At the PBEsol level, NbB2 [P63/mmc] (remark: doubtful) shows a VRH shear modulus G of 228.5 GPa, a c12 of 119.2 GPa, an isotropic Poisson ratio (VRH) of 0.179, a polycrystalline longitudinal sound velocity of 9.467 km s⁻¹, a polycrystalline transverse sound velocity of 5.919 km s⁻¹ and a ΘD (elastic) of 909.6 K. Experiment gives NbB2 (P6/mmm) a Debye temperature of 701 K.
At the MACE-MPA-0 (machine-learned potential) level, Sr3Mg2P4 [C2/m] shows a VRH shear modulus G of 29.79 GPa, an E_VRH of 74.50 GPa, an isotropic Poisson ratio (VRH) of 0.250, a polycrystalline longitudinal sound velocity of 5.233 km s⁻¹, a polycrystalline transverse sound velocity of 3.020 km s⁻¹ and a ΘD (elastic) of 343.3 K.
According to PET-OMat-S (machine-learned potential), CuPd6Sb2 [P-62m] has a VRH shear modulus G of 29.07 GPa, an E_VRH of 81.18 GPa, a c11 of 188.0 GPa, a c12 of 116.5 GPa, a c13 of 124.5 GPa and a c33 of 123.5 GPa.
According to PBEsol, MgAs2 [Cmce] has a VRH shear modulus G of 31.36 GPa, an E_VRH of 79.40 GPa, an isotropic Poisson ratio (VRH) of 0.266, a polycrystalline longitudinal sound velocity of 4.668 km s⁻¹, a polycrystalline transverse sound velocity of 2.635 km s⁻¹ and a ΘD (elastic) of 314.6 K.
At the vdW-DF2 level, ordered In0.5Al0.5Cl3 [C2] shows a VRH shear modulus G of 9.21 GPa, an E_VRH of 23.92 GPa and an isotropic Poisson ratio (VRH) of 0.299.
According to PBEsol, Nb3Ta2Mo4 [P-3m1] has a VRH shear modulus G of 83.82 GPa, an E_VRH of 224.4 GPa, a c11 of 330.9 GPa, a c12 of 179.7 GPa, a c13 of 182.6 GPa and a c33 of 337.5 GPa.
According to LDA, rock-salt GeSe [Fm-3m] (at 2 GPa) has a VRH shear modulus G of 50.61 GPa, an E_VRH of 124.5 GPa, a c11 of 209.3 GPa, a c12 of 10.51 GPa, a c44 of 31.04 GPa and an isotropic Poisson ratio (VRH) of 0.230.
According to SevenNet-l3i5 (machine-learned potential), Ir3Cu2Zn3 [Immm] has a VRH shear modulus G of 54.60 GPa, an E_VRH of 148.8 GPa, an isotropic Poisson ratio (VRH) of 0.363, a polycrystalline longitudinal sound velocity of 4.281 km s⁻¹, a polycrystalline transverse sound velocity of 1.986 km s⁻¹ and a ΘD (elastic) of 279.7 K.
According to PET-OMat-S (machine-learned potential), Zr2Fe2Cu [C2/c] has a VRH shear modulus G of 39.56 GPa, an E_VRH of 108.1 GPa, an isotropic Poisson ratio (VRH) of 0.366, a polycrystalline longitudinal sound velocity of 4.972 km s⁻¹, a polycrystalline transverse sound velocity of 2.284 km s⁻¹ and a ΘD (elastic) of 306.2 K.
According to EAM (force field), Co2Pt2Ni3 [C2/m] has a VRH shear modulus G of 59.89 GPa, an E_VRH of 163.6 GPa, an isotropic Poisson ratio (VRH) of 0.366, a polycrystalline longitudinal sound velocity of 4.526 km s⁻¹, a polycrystalline transverse sound velocity of 2.083 km s⁻¹ and a ΘD (elastic) of 307.3 K.
At the r2SCAN level, Ba2AsBr [R-3m] shows a VRH shear modulus G of 15.82 GPa, an E_VRH of 39.78 GPa, a c11 of 53.25 GPa, a c12 of 16.61 GPa and a c13 of 18.24 GPa.
At the MACE-MPA-0 (machine-learned potential) level, Zn9Ni2Au [P4/mmm] shows a VRH shear modulus G of 32.94 GPa, an E_VRH of 89.28 GPa, a c11 of 136.7 GPa, a c12 of 89.33 GPa, a c13 of 87.51 GPa and a c33 of 124.3 GPa.
According to PET-OMat-S (machine-learned potential), Rh5Pt [P-62m] has a VRH shear modulus G of 78.55 GPa, an E_VRH of 213.5 GPa, a c11 of 395.0 GPa, a c12 of 180.3 GPa, a c13 of 176.1 GPa and a c33 of 413.6 GPa.
At the optB86b-vdW level, LiLuPtGe [F-43m] (on the lattice of LiLuNiGe) shows a VRH shear modulus G of 67.64 GPa, an E_VRH of 180.4 GPa, a c11 of 229.7 GPa, a c12 of 155.5 GPa and a c44 of 101.1 GPa.
According to PET-OMat-S (machine-learned potential), Nb4Ni3 [P6/mmm] has a VRH shear modulus G of 87.50 GPa, an E_VRH of 226.3 GPa, a c11 of 312.4 GPa, a c12 of 140.1 GPa, a c13 of 93.77 GPa and a c33 of 360.4 GPa.
At the PET-OMat-S (machine-learned potential) level, LuCoAl4 [Cmcm] shows a VRH shear modulus G of 53.09 GPa, an E_VRH of 134.4 GPa, an isotropic Poisson ratio (VRH) of 0.266, a polycrystalline longitudinal sound velocity of 5.438 km s⁻¹, a polycrystalline transverse sound velocity of 3.072 km s⁻¹ and a ΘD (elastic) of 397.1 K.
According to PET-MAD-S 1.6 (machine-learned potential), rock-salt GaAs [Fm-3m] has a VRH shear modulus G of 35.39 GPa, an E_VRH of 92.79 GPa, a c11 of 166.2 GPa, a c12 of 39.68 GPa, a c44 of 23.49 GPa and an isotropic Poisson ratio (VRH) of 0.311. As measured, GaAs (F-43m) has a Young's modulus of 118 GPa. As measured, GaAs (phase not stated) has a shear modulus of 46.6 GPa (isotropic average). As measured, GaAs (sphalerite, F-43m) has a Poisson's ratio of 0.29.
According to PBEsol, Cs2ScBr5 [P4/mmm] (on the lattice of Cs2ScCl5) has a VRH shear modulus G of 10.84 GPa, an E_VRH of 28.19 GPa, a c11 of 37.29 GPa, a c12 of 7.13 GPa and a c13 of 14.50 GPa.
According to PET-MAD-S 1.6 (machine-learned potential), CdSiF6 [R-3] has a VRH shear modulus G of 21.34 GPa, an E_VRH of 50.81 GPa, a c11 of 52.01 GPa, a c12 of -2.85 GPa, a c13 of 24.92 GPa and a c33 of 73.33 GPa.
At the MACE-MPA-0 (machine-learned potential) level, Fe6C3N2 [R-3m] (on the lattice of Al6C3N2) shows a VRH shear modulus G of 14.49 GPa, an E_VRH of 41.34 GPa, a c11 of 115.6 GPa, a c12 of 99.41 GPa, a c13 of 81.01 GPa and a c33 of 97.79 GPa.
According to rVV10, C8H12O4 [P-1] has a VRH shear modulus G of 10.46 GPa, an E_VRH of 26.64 GPa and an isotropic Poisson ratio (VRH) of 0.274.
At the PBEsol level, Rb2CaMgAs2 [P-4m2] shows a VRH shear modulus G of 14.56 GPa, an E_VRH of 36.57 GPa, a c11 of 53.01 GPa, a c12 of 11.25 GPa and a c13 of 14.97 GPa.
At the EAM (force field) level, AlCu5 [P2/m] (remark: doubtful: it relaxed to a cell whose proportions differ from the given one's by over 8%) shows a VRH shear modulus G of 17.41 GPa, an E_VRH of 48.99 GPa, an isotropic Poisson ratio (VRH) of 0.407, a polycrystalline longitudinal sound velocity of 3.836 km s⁻¹, a polycrystalline transverse sound velocity of 1.519 km s⁻¹ and a ΘD (elastic) of 219.9 K.
At the EAM (force field) level, Fe3Pt2Ni3 [R3m] shows a VRH shear modulus G of 47.55 GPa, an E_VRH of 129.6 GPa, a c11 of 251.3 GPa, a c12 of 129.4 GPa, a c13 of 96.89 GPa and a c33 of 261.6 GPa.